First-principles data

Q: What does rVV10 give for C6H10Cl4N4Sn (space group No. 2) (under 2 GPa pressure)?
A: The computed lowest direct band-gap energy E_dir is 1.525 eV.

Q: What does TPSS give for strontium lanthanum gallate (space group No. 107)?
A: The computed lowest direct band-gap energy E_dir is 3.629 eV.

Task: estimate the HSE03 result for TiSiC2 (space group No. 186) (uniaxial strain ε = +0.75% along [11-20]).
Answer: computed lowest direct band-gap energy E_dir 1.831 eV

Q: What does ωB97X give for ordered Ge0.25Sn0.75S1.75Se0.25 (space group No. 160) (keeping the HfSn3S7Se lattice)?
A: The computed lowest direct band-gap energy E_dir is 5.943 eV.

Q: What does DD-r2SCANH give for Cs2NaCoC6N6 (space group No. 225) ((001) plane strained biaxially by +2.4%)?
A: The computed lowest direct band-gap energy E_dir is 9.980 eV.

Task: estimate the GGA-PBEsol result for HP3-silicon disulfide (under 3 GPa pressure).
Answer: computed lowest direct band-gap energy E_dir 2.389 eV

Q: What does HSE give for Sn3HfS3Se5 (space group No. 156) ((0001) plane strained biaxially by +2%)?
A: The computed lowest direct band-gap energy E_dir is 1.761 eV and the median energy of optical excitations is 5.182 eV.

Task: estimate the TASK result for Ba2HgAs2 (space group No. 36).
Answer: computed lowest direct band-gap energy E_dir 0.759 eV

Q: What does HSE give for Cu2SnS2Te (space group No. 44)?
A: The computed lowest direct band-gap energy E_dir is 0.818 eV.

Task: estimate the HSE06+D3 result for YGaO3 (space group No. 99).
Answer: computed lowest direct band-gap energy E_dir 5.215 eV

Q: What does DSH give for C20H12Br2N4O4 (space group No. 9)?
A: The computed lowest direct band-gap energy E_dir is 3.596 eV.

Task: estimate the M06-SX result for Cd5HgS3Te3 (space group No. 8) ((001) plane strained biaxially by -1.6%).
Answer: computed lowest direct band-gap energy E_dir 1.105 eV

Task: estimate the PBE0 result for Li2InScSSe3 (space group P1) (on the lattice of Li2InAlSSe3).
Answer: computed lowest direct band-gap energy E_dir 4.406 eV

Task: estimate the HSE result for Ba2Mg2Sb3 (space group No. 12) (uniaxial strain ε = +1% along [001]).
Answer: computed lowest direct band-gap energy E_dir 0.798 eV, E(ε) − E(0) 0.643 meV/atom and σ_uniaxial (tensile > 0) 0.620 GPa

Q: What does rVV10 give for C8H2Cl4O4 (space group C2/m) (at 1.5 GPa)?
A: The computed lowest direct band-gap energy E_dir is 3.321 eV.

Q: What does evGW@r2SCAN give for BaCaTi2O6 (space group Pmm2) (+2.4% biaxial strain in the (100) plane, other dimensions held)?
A: The computed lowest direct band-gap energy E_dir is 5.778 eV.

Task: estimate the HSE result for Zn3Hg2S4Te (space group Imm2) (+1.6% biaxial strain in the (001) plane, other dimensions held).
Answer: computed lowest direct band-gap energy E_dir 0.810 eV

Task: estimate the DFT-LDA result for HfGeO4 (space group I41/a) (+4.5% shear strain between [110] and [001]).
Answer: computed lowest direct band-gap energy E_dir 4.261 eV

Task: estimate the r2SCAN+D4 result for Al2GaPAs2 (space group No. 44) (strained +4.5% in shear between [100] and [001]).
Answer: computed lowest direct band-gap energy E_dir 2.054 eV

Q: What does DD-r2SCANH give for In3AlP3As (space group P3m1)?
A: The computed lowest direct band-gap energy E_dir is 1.509 eV.

Task: estimate the DD-r2SCANH result for ordered Rb0.5K0.5CO (space group No. 63) (uniaxial strain ε = -1.5% along [010]).
Answer: computed lowest direct band-gap energy E_dir 5.208 eV

Task: estimate the GGA-PBEsol result for ordered Hf0.75Ti0.25O2 (space group No. 47) (under 3 GPa pressure).
Answer: computed lowest direct band-gap energy E_dir 1.736 eV

Task: estimate the PBE0 result for PbCd5S4Se2 (space group P3m1).
Answer: computed lowest direct band-gap energy E_dir 2.278 eV

Task: estimate the r2SCAN+rVV10 result for C5H5Br2N (space group Pca21).
Answer: computed lowest direct band-gap energy E_dir 2.753 eV